Computed values

| Crystal | Space group | Functional | E_f [eV per atom] | expt. |
|---|---|---|---|---|
| AgGeTeSe | #99 | r²SCAN+rVV10 | -0.10 | - |
| CaCoIn4 intermetallic | #63 | r2SCAN meta-GGA | -0.23 | - |
| Zr3Ni2Cu4 | P-62m | r2SCAN meta-GGA | -0.29 | - |
| mercury vanadium telluride HgV4Te8 | #216 | r²SCAN+rVV10 | -0.45 | - |
| calcium tin sulfide CaSn2S5 | #59 | r²SCAN+rVV10 | -0.89 | - |
| thallium copper ruthenium chloride TlCu2RuCl8 | #2 | r²SCAN+U+rVV10 | -0.79 | - |
| Mn5Si | Cmmm | r2SCAN meta-GGA | -0.14 | - |
| Ba2Sr2Ga3 intermetallic | #12 | r2SCAN meta-GGA | -0.34 | - |
| manganese titanium oxide MnTiO3 | #12 | r²SCAN+U | -2.76 | MnTiO3 (R-3): formation enthalpy = -1355.6 kJ/mol (298 K) |
| rubidium erbium molybdenum oxide Rb5ErMo4O16 | #13 | r2SCAN meta-GGA | -2.45 | - |
| sodium silver titanium fluoride Na2AgTiF8 | #65 | r2SCAN meta-GGA | -2.90 | - |
| cesium strontium iron bromide Cs2SrFeBr6 | #12 | r²SCAN+U+rVV10 | -1.80 | - |
| Sr5Bi2Te2S6 | #164 | r²SCAN+rVV10 | -1.76 | - |
| Sc5Zr5Bi6 intermetallic | #38 | r2SCAN meta-GGA | -0.59 | - |
| copper zirconium selenide CuZr4Se8 | #216 | r2SCAN meta-GGA | -1.43 | - |
| Rh3Pt7 intermetallic | #12 | r2SCAN meta-GGA | -0.02 | - |
| BiNiO3 | P-1 | r²SCAN+U | -1.19 | - |
| Li8SbS6 | #148 | r2SCAN meta-GGA | -1.21 | - |
| potassium yttrium neptunium sulfide K3YNp2S6 | #12 | r²SCAN+rVV10 | -2.03 | - |
| Ti8PdSn2 intermetallic | #12 | r2SCAN meta-GGA | -0.31 | - |
| kurnakovite (MgB3O3(OH)5·5H2O) | - | r²SCAN+rVV10 | -1.59 | - |
| La6SeBr8 | R-3 | r²SCAN+rVV10 | -1.93 | - |
| titanium ruthenium boride TiRuB | #55 | r2SCAN meta-GGA | -0.84 | - |
| Sc5NpN6 | C2/m | r2SCAN meta-GGA | -2.04 | - |